Computed values

Q: What does PET-OMat-S (machine-learned potential) give for B32 LiAl (uniaxial strain ∥ [110]: -1%)?
A: The energy relative to the unstrained cell is 0.399 meV/atom and the uniaxial stress, positive in tension is -0.809 GPa.

Task: estimate the PET-OMat-S (machine-learned potential) result for Zn2STe (space group P-4m2) (+2.4% biaxial strain in the (001) plane).
Answer: energy relative to the unstrained cell 6.349 meV/atom and mean in-plane stress, positive in tension 1.643 GPa

Q: What does rSCAN give for wurtzite AlN (space group P63mc) (-1.5% uniaxial strain along [11-20])?
A: The energy relative to the unstrained cell is 2.710 meV/atom and the uniaxial stress, positive in tension is -5.531 GPa.

Q: What does optB88-vdW give for graphite (C) (space group P6_3/mmc, No. 194) (ε_biax = +1% in the (0001) plane)?
A: The energy relative to the unstrained cell is 6.259 meV/atom and the mean in-plane stress, positive in tension is 11.74 GPa.

Task: estimate the DFT-r2SCAN result for HP3-SiS2 (ε_biax = -3% in the (001) plane).
Answer: energy relative to the unstrained cell 3.375 meV/atom and mean in-plane stress, positive in tension -0.769 GPa

Q: What does PET-MAD-S 1.6 (machine-learned potential) give for BeZnS2 (space group P3m1, No. 156) (ε_biax = +1.5% in the (0001) plane)?
A: The energy relative to the unstrained cell is 4.212 meV/atom and the mean in-plane stress, positive in tension is 2.580 GPa.

Q: What does PBEsol+D3 give for wurtzite ZnO (space group P6_3mc, No. 186) (uniaxial strain ∥ [0001]: +1%)?
A: The energy relative to the unstrained cell is 0.520 meV/atom and the uniaxial stress, positive in tension is 1.353 GPa.

Q: What does DFT-PBE give for InAlO3 (space group R3m, No. 160) (ε_biax = +2.4% in the (0001) plane)?
A: The energy relative to the unstrained cell is 11.55 meV/atom and the mean in-plane stress, positive in tension is 6.974 GPa.

Q: What does PBEsol+D3 give for GaBP2 (space group P3m1, No. 156) (ε_biax = +1% in the (0001) plane)?
A: The energy relative to the unstrained cell is 2.372 meV/atom and the mean in-plane stress, positive in tension is 2.440 GPa.

Task: estimate the MEAM (force field) result for Pt2Al3 (space group P-3m1) (-3% biaxial strain in the (0001) plane).
Answer: energy relative to the unstrained cell 31.57 meV/atom and mean in-plane stress, positive in tension -10.68 GPa

Q: What does PET-OMat-S (machine-learned potential) give for Li3As (space group P63/mmc) (+1% uniaxial strain along [0001])?
A: The energy relative to the unstrained cell is 0.480 meV/atom and the uniaxial stress, positive in tension is 0.931 GPa.

Task: estimate the PET-OMAD-S (machine-learned potential) result for ScAlN2 (space group P3m1) (+2.4% biaxial strain in the (0001) plane, other dimensions held).
Answer: energy relative to the unstrained cell 16.30 meV/atom and mean in-plane stress, positive in tension 8.387 GPa